Simulation summary

With PBE0@PBE, we obtain for monoclinic Ge2SiN4 (Cc) (+1.5% biaxial strain in the (001) plane) a calculated energy band gap of 4.49 eV.
With revTPSS, we obtain for trigonal Ga6N3P2As (P3m1) (-1.2% biaxial strain in the (0001) plane) a DOS within ~0.4 eV of E_F of 0.079 states/eV per atom.
Calculations on trigonal Sb4NBr (P3m1) with optB88-vdW yield a DOS within ~0.4 eV of E_F of 0.401 states/eV per atom.
With optB88-vdW, we obtain for 2H-WSe2 (-2.4% uniaxial strain along [0001]) an E_strain of 2.020 meV per atom and a uniaxial normal stress (compression negative) of -1.316 GPa.
With DFT (PBEsol), we obtain for hexagonal Co3Ir (P-6m2) a formation energy of 0.07 eV per atom.
With WC, we obtain for rhombohedral W2Zr2C3 (R3m) (+1% biaxial strain in the (0001) plane, other dimensions held) a DOS within ~0.2 eV of E_F of 0.463 states/eV per atom.
With DFT-LDA, we obtain for langasite-type Ba3Ga3Si2TaO14 an orientationally averaged effective hole mass (harmonic average) of 2.961 m_e.
With PBE+D3(BJ), we obtain for 3R-WS2 (R3m) (+1.2% shear strain between [1-100] and [0001]) a calculated direct gap E_g,dir of 1.911 eV. Experiment gives unstrained WS2 (3R, R3m) a smallest direct gap of 2.06 eV (77 K, A exciton transition energy, exciton binding not added).